{"compound": "cubic AlFeNiTi", "space_group": "F-43m", "system": "+4.5% biaxial strain in the (001) plane, other dimensions held", "method": "LDA", "magnetic moment [μB/atom]": 0.00}